Computed values

Ga2AlBP4 (P3m1) (+3% biaxial strain in the (10-10) plane) was studied in GFN1-xTB (tight binding), where its energy relative to the unstrained cell equals 16.73 meV/atom and its mean in-plane stress, positive in tension equals 4.417 GPa.
Within r²SCAN+D3(BJ), trigonal InGa3Te3S (#156) (-1% isotropic strain within the (0001) plane) is found to have an energy relative to the unstrained cell of 1.823 meV/atom and a mean in-plane stress, positive in tension of -1.010 GPa.
η-AuSn4 (#68) (+1.6% biaxial strain in (001), no Poisson relaxation) was studied in MACE-MPA-0 (machine-learned potential), where its energy relative to the unstrained cell equals 4.529 meV/atom and its mean in-plane stress, positive in tension equals 1.650 GPa.
Within DFT (PBEsol), tetragonal LiIn2SbTe2 (#119) (+1.5% biaxial strain in (110), no Poisson relaxation) is found to have an energy relative to the unstrained cell of 2.886 meV/atom and a mean in-plane stress, positive in tension of 0.901 GPa.
stannite-type Cu2HgSnS4 (uniaxial strain ∥ [100]: -1.6%) was studied in DFT (r2SCAN), where its energy relative to the unstrained cell equals 0.696 meV/atom and its uniaxial stress, positive in tension equals -0.639 GPa.
tetragonal ordered Cd0.5Hg0.5S (#122) (+1% isotropic strain within the (100) plane) was studied in DFT (r2SCAN), where its energy relative to the unstrained cell equals 0.669 meV/atom and its mean in-plane stress, positive in tension equals 0.414 GPa.
Within DFT (LDA), rhombohedral Sb2Se2Te (#166) (strained +1.5% in shear between [11-20] and [0001]) is found to have an energy relative to the unstrained cell of 0.789 meV/atom and a shear stress of 0.612 GPa.
kawazulite (Bi2Te2Se) (strained +1.8% in shear between [11-20] and [1-100]) was studied in rev-vdW-DF2, where its energy relative to the unstrained cell equals 0.910 meV/atom and its shear stress equals 0.477 GPa.
Within hybrid DFT (HSE06), TaNbCuAl3 (R3m) (+2% uniaxial strain along [1-100]) is found to have an energy relative to the unstrained cell of 5.180 meV/atom and a uniaxial stress, positive in tension of 5.629 GPa.
Within PBEsol+D3, orthorhombic SiSSe (#46) (+2% isotropic strain within the (010) plane) (remark: doubtful: it relaxed to a cell whose proportions differ from the given one's by over 8%) is found to have an energy relative to the unstrained cell of 2.844 meV/atom and a mean in-plane stress, positive in tension of 1.030 GPa.
Within GFN1-xTB (tight binding), rock-salt TiN (#225) (+1.5% isotropic strain within the (001) plane) is found to have an energy relative to the unstrained cell of 5.372 meV/atom and a mean in-plane stress, positive in tension of 5.387 GPa.
Within DFT (r2SCAN), tetragonal AgZn2InO4 (#121) (uniaxial strain ∥ [110]: -2%) is found to have an energy relative to the unstrained cell of 1.310 meV/atom and a uniaxial stress, positive in tension of -1.521 GPa.
Within DFT (PBEsol), orthorhombic K4SiGeP4 (#23) (uniaxial strain ∥ [001]: +1%) is found to have an energy relative to the unstrained cell of 0.333 meV/atom and a uniaxial stress, positive in tension of 0.388 GPa.
WZnAl2 (I-4m2) (+1% biaxial strain in the (001) plane) was studied in hybrid DFT (HSE06), where its energy relative to the unstrained cell equals 3.373 meV/atom and its mean in-plane stress, positive in tension equals 3.627 GPa.
Within PET-OMAD-S (machine-learned potential), tetragonal Ta2Si (#140) (+3% biaxial strain in (001), no Poisson relaxation) is found to have an energy relative to the unstrained cell of 36.48 meV/atom and a mean in-plane stress, positive in tension of 11.55 GPa.
Within DFT (PBEsol), tetragonal Sr4Sb2O (#107) (uniaxial strain ∥ [001]: +1%) is found to have an energy relative to the unstrained cell of 0.419 meV/atom and a uniaxial stress, positive in tension of 0.456 GPa.
orthorhombic Al3PAs2 (#44) (+3% biaxial strain in (001), no Poisson relaxation) was studied in DFT (PBEsol), where its energy relative to the unstrained cell equals 19.96 meV/atom and its mean in-plane stress, positive in tension equals 4.572 GPa.
trigonal Sc2GaN3 (#164) (+1% biaxial strain in (0001), no Poisson relaxation) was studied in CHGNet 0.3.0 (machine-learned potential), where its energy relative to the unstrained cell equals 2.766 meV/atom and its mean in-plane stress, positive in tension equals 3.993 GPa.
WMo3Se8 (P-6m2) (+1.5% uniaxial strain along [11-20]) was studied in vdW-DF-cx, where its energy relative to the unstrained cell equals 2.340 meV/atom and its uniaxial stress, positive in tension equals 2.493 GPa.
rhombohedral RbInO2 (#166) (uniaxial strain ∥ [0001]: +3%) was studied in r²SCAN+rVV10, where its energy relative to the unstrained cell equals 6.644 meV/atom and its uniaxial stress, positive in tension equals 4.815 GPa.
hexagonal ZnSe (uniaxial strain ∥ [11-20]: -0.5%) was studied in DFT (PBEsol), where its energy relative to the unstrained cell equals 0.160 meV/atom and its uniaxial stress, positive in tension equals -0.396 GPa.
Within PET-OMat-S (machine-learned potential), tetragonal In2SnS (#122) (-0.75% isotropic strain within the (001) plane) is found to have an energy relative to the unstrained cell of 0.503 meV/atom and a mean in-plane stress, positive in tension of -0.338 GPa.
Within rigid-ion Morse (force field), orthorhombic BaSr5Si2O10 (#42) (-2.4% isotropic strain within the (001) plane) is found to have an energy relative to the unstrained cell of 7.610 meV/atom and a mean in-plane stress, positive in tension of -3.283 GPa.
trigonal CaMg5As4 (#164) (-3% isotropic strain within the (10-10) plane) was studied in r²SCAN+rVV10, where its energy relative to the unstrained cell equals 14.09 meV/atom and its mean in-plane stress, positive in tension equals -3.551 GPa.
monoclinic BiBr3 (#12) (+1% isotropic strain within the (001) plane) was studied in rVV10, where its energy relative to the unstrained cell equals 0.594 meV/atom and its mean in-plane stress, positive in tension equals 0.262 GPa.
Within SevenNet-l3i5 (machine-learned potential), orthorhombic Ca2ZnNi2 (#71) (+0.8% isotropic strain within the (100) plane) is found to have an energy relative to the unstrained cell of 0.625 meV/atom and a mean in-plane stress, positive in tension of 0.632 GPa.
Within SevenNet-l3i5 (machine-learned potential), tetragonal MoPd4 (#87) (+3% isotropic strain within the (001) plane) is found to have an energy relative to the unstrained cell of 7.283 meV/atom and a mean in-plane stress, positive in tension of 2.328 GPa.
CaFe2Si2 (I4/mmm) (-2% uniaxial strain along [100]) was studied in HSE12 (remark: doubtful), where its energy relative to the unstrained cell equals 2.785 meV/atom and its uniaxial stress, positive in tension equals -2.517 GPa.
Within DFT (LDA), tetragonal MgInBr2Cl (#123) (uniaxial strain ∥ [110]: +2%) is found to have an energy relative to the unstrained cell of 1.212 meV/atom and a uniaxial stress, positive in tension of 0.804 GPa.
rhombohedral PbHfO3 (#160) (-0.75% isotropic strain within the (0001) plane) was studied in PET-OMat-S+D3(BJ) (machine-learned potential), where its energy relative to the unstrained cell equals 1.437 meV/atom and its mean in-plane stress, positive in tension equals -2.164 GPa.
Within SOGGA, orthorhombic ordered Sc0.75Ga0.25N (#65) (-1% isotropic strain within the (010) plane) is found to have an energy relative to the unstrained cell of 2.976 meV/atom and a mean in-plane stress, positive in tension of -4.396 GPa.
orthorhombic CdBe3S3Se (#25) (uniaxial strain ∥ [100]: -1.5%) was studied in TM, where its energy relative to the unstrained cell equals 1.558 meV/atom and its uniaxial stress, positive in tension equals -1.886 GPa.